First-principles data

Formula	Space group	System	Method	Remark	Result
P42/nmc-phase HfO<sub>2</sub> whose cation sites are 6.25% Nd and whose O sites are 1.56% vacant, the vacancies compensating the dopant	-	epitaxially strained to the (111) plane of the polar phase at -2% biaxial strain, in its own lowest-energy orientation, single Hf<sub>30</sub>Nd<sub>2</sub>O<sub>63</sub> SQS	r2SCAN+rVV10	the tetragonal cell is distorted, and is tetragonal only on average	theoretical density 10.391 g/cm3; effective polar-mode frequency 218 cm⁻¹
single Ru adatom at a close-packed step of Cu(100)	-	-	r2SCAN+rVV10	the adatom is metastable, as it's lower once it enters or rearranges the surface	nearest-neighbor Cu distance at the step foot 2.46 Å; Bader partial charge at the base of the step -0.04 e; absolute Hirshfeld spin moment at the foot of the step 2.07 Bohr magnetons
N vacancy with added F near the interface of Al2O3 on GaN(0001)	-	1.5 Å deep in GaN, interface 1, Ga-face (0001) GaN/Al<sub>2</sub>O<sub>3</sub>	HISS	one site in one model; a metastable level in HSE06; the same calculation in HSE06 missed its lab check	thermodynamic charge transition level ε(+2/+1) referenced to the GaN valence band maximum 3.09 eV; thermodynamic charge transition level ε(+1/0) referenced to the GaN valence band maximum 2.25 eV
alpha-Al2O3	R-3c	N on O's site next to a vacancy of Al, charge -1, spin 1/2, about C1 symmetry, nucleus: Al with 5 O at 1.82 to 2.02 Å and 1 N at 2.00 Å, 2.0 Å from the atom with the most spin	r2SCAN on HSE06 geometries	-	quadrupole coupling constant C<sub>Q</sub>(²⁷Al) 3.19 MHz; local spin population from Voronoi analysis -0.002 electrons